Calculated properties

r2SCAN+rVV10 gives a surface In atom (bonded to 3 As, and to F of the adsorbate; 0.5 Å below the adsorbate-free surface's top heavy atom) beside reacted SF6 (split into F3S (with no bond to the surface), F (on In), F (on As) and F (on Ga)) on clean (110)-oriented In0.5Ga0.5As surface (coverage 0.69 per nm²) (remark: the alloy is an ordered stand-in; other products may be lower) a min. In-As bond distance of 2.58 Å, a longest In–As bond length of 2.68 Å and an interatomic distance of the In-F bond (substrate to adsorbate) of 2.15 Å. HSE06 on r2SCAN geometries gives an O atom (bonded to 3 In and 1 Zn; to 2 In and 2 Zn without the defect; 3.14 Å from the defect) at an O vacancy (charge 0; the missing O was bonded to 3 In and 1 Zn; nearest metals In at 1.8 Å, In at 2.0 Å, Zn at 2.5 Å, In at 2.7 Å and In at 3.5 Å) in amorphous In-Zn oxide (In:Zn = 1:3) (remark: such values missed their lab check; a learned potential made the glass; it may ionize in a larger cell) a nuclear quadrupole coupling constant C_Q of ¹⁷O of 2.43 MHz. DFT-HSE06 gives an In atom (bonded to 5 O at 2.06 to 2.44 Å and 1 F at 2.11 Å; bonded to the added F; 1.6 Å into the amorphous InGaZnO4 from the interface) at an O vacancy with added F (charge +1; 0.9 Å into the amorphous InGaZnO4 from the interface) in a stack of a-HfO2 on a-InGaZnO4 (remark: one small model of the interface; includes a wider rearrangement of the stack) an IAO atomic charge of indium in the electronic ground state of 1.21 e. RPBE//rev-vdW-DF2 predicts that Ru(tmm) adsorbed on Al/Ru-terminated RuAl(110) (tmm: trimethylenemethane) (remark: the same calculation in rev-vdW-DF2 missed its lab check) has a formation energy E_f with respect to solid ruthenium and gaseous CH4 and H2 of 5.25 eV. HSE06 at r2SCAN's lattice gives an interstitial H atom in cubic BAs (charge -1, C3v symmetry, local vibrational mode: the highest of 4, mainly a stretch of B-H) an ω_harm (64-site cell, 1 k-point) of 2416 cm⁻¹. RPBE//rev-vdW-DF2 predicts that I loss from TaI2* to give TaI* and I* on the Al-terminated (110) facet of Al3Ta already carrying 9.3 C adatoms per nm² (1.4 nm² cell) (remark: the layer has a lower arrangement that the search missed; the surface itself rearranges; counts from the reactant's rearranged layer; the top may be too high, as its layer is in a higher form than the reactant's; the search may have missed a lower arrangement of the layer; may include a further rebuilding of the surface) has a transition-state destabilization relative to the clean surface, both energies referenced to the gas (positive = less stable) of -2.00 eV. binary-encounter-Bethe (BEB) theory on G0W0 levels//ωB97X-D3(BJ) gives gaseous CF3OCF3 (name: bis(trifluoromethyl) ether) (remark: not checked against measurements) a total electron ionization cross section at 15 eV of 0.0153 Å², a total electron ionization cross section at 20 eV of 0.908 Å², a total electron ionization cross section at 30 eV of 4.00 Å², a total electron ionization cross section at 50 eV of 7.93 Å², a total electron ionization cross section at 70 eV of 9.77 Å² and a total electron ionization cross section at 100 eV of 10.8 Å². r2SCAN+rVV10 on rescaled r2SCAN geometries gives the bound N–vacancy pair, with the vacancy on the Mo site, in orthorhombic Mo2C in Pbcn, #60 (N next to 5 Mo, host C displaced off the lattice sites) (remark: not checked against measurements; the lowest interstitial has a host atom off its site, which may take a high barrier to reach; in the undisturbed crystal it would dissolve less, bind to vacancies more strongly and perhaps move faster) a vacancy trapping energy of interstitial nitrogen neglecting zero-point energy (positive when trapping is favorable) of 1.02 eV and a vacancy trap binding energy for the nitrogen interstitial (attraction positive, r2SCAN ZPVE included) of 1.01 eV. harmonic transition-state theory on optB88-vdW//rev-vdW-DF2 gives the reaction Ta(CH3)3(NH)Cl2* → Ta(CH3)3Cl2* + NH* on N-terminated ε-TaN(10-11) (remark: the same calculation in rev-vdW-DF2 missed its lab check on barriers; no saddle, and the path may rise further) a log10 kf(200 °C) in s⁻¹ of -6.6, a log10 kf(300 °C) in s⁻¹ of -3.1, a log10 kf(400 °C) in s⁻¹ of -0.7 and a log₁₀(k_−1/s⁻¹), reverse step, per site with θ = 1 for each reacting adsorbate, T = 300 °C of -14.1. RPBE//rev-vdW-DF2 gives SiH3SiH2SiH2 adsorbed on Cl-precovered (8.9 nm⁻²) Si-terminated Mo3Si(110) (1.35 nm² cell) (remark: the same calculation in rev-vdW-DF2 missed its lab check on clean surfaces; the surface itself rearranges; the layer rearranges into a higher form than its reference, and a lower one may exist; an adsorbed state may be short-lived; an adsorbate has partly split) a change in E_ads with respect to the pristine surface (positive = less strongly bound) of 2.60 eV. B2GP-PLYP-D3(BJ)//ωB97X-D3(BJ) predicts that the gas-phase dissociation NiMe2(cod) → NiMe2 + cod (cod: 1,5-cyclooctadiene) (remark: not checked against measurements; a ground state's spin is unsure) has a D_0 of 2.41 eV. r2SCAN+rVV10 gives the removal of one surface atom as H2O(g) on HCl-covered hexagonal La2O3(0001) (1.7 HCl per nm², starting from the bare surface) (1.20 nm² cell) (remark: not checked against measurements; an upper bound) a lowest removal energy found among the sites, with any ligands supplied by the surface of 1.51 eV. DLPNO-CCSD(T)/CBS//B3LYP-D4 plus ωB97M-V/SMD solvation gives HCl-induced Zr–N bond rupture in the oxidized zirconium nitride surface model ZrF3-NH2 under aqueous conditions (3 further explicit waters, etchant at 1 mol/L, its parts already together, a path on which the metal first binds the new group) (remark: this method missed its lab check; the change with temperature is unreliable; the metal has fewer neighbors than in many solids, so may react far more easily than its film; the metal may hold too few waters; ωB97M-V's barriers on metals are below measured ones) a lg(k/s⁻¹) per bond from Eyring theory at 80 °C and c(preassociated etchant) = 1 mol/L of 6.3. DFT-r2SCAN gives Mg on Hf's site next to Sn on Hf's site in monoclinic HfO2 in P21/c (charge -2, atom: O with 2 Hf at 2.09 to 2.21 Å, 1 Sn at 2.12 Å and 1 Mg at 2.28 Å, 2.1 Å from the defect) a ground-state partial charge on oxygen from Bader analysis of -1.36 e and a Δq_Bader(O) relative to the pristine bulk of -0.01 e. r2SCAN ΔSCF on r2SCAN+rVV10 geometries gives an In atom (in C2H6In; bonded to 2 C, and to 2 O of the surface) of the adsorbed product of the step O-H* + InMe3 → O-InMe2* + CH4 on In2O3(111) (bixbyite, hydroxylated, bridging OH: 3.4 nm⁻²) (coverage 0.56 per nm²) (remark: not checked against measurements; the product may have lower forms) an In 3d5/2 BE shift (ref. In with 3 C neighbors in InMe3 gas) of -1.73 eV, an initial-state In 3d5/2 CLS referenced to In bonded to 3 C in InMe3 vapor of -0.63 eV and an indium 3d5/2 core-level shift, final-state component, relative to In bonded to 3 C in gaseous trimethylindium (TMIn) of -1.10 eV. PBEsol (partly with r2SCAN force constants) + T-matrix and Boltzmann transport gives an interstitial Mg atom in cubic AlP (charge +2, no free-carrier scattering, 1e20 defects/cm³) (remark: the same calculation in r2SCAN missed its lab check on dopants that give free carriers; the defect's scattering is probably a little low) a κ_lat at 300 K with boundary scattering (L = 20 nm) of 8.82 W/mK, a κ_lat at 300 K with boundary scattering (L = 100 nm) of 17.8 W/mK and a κ_lat at 300 K with boundary scattering (L = 1000 nm) of 34.6 W/mK.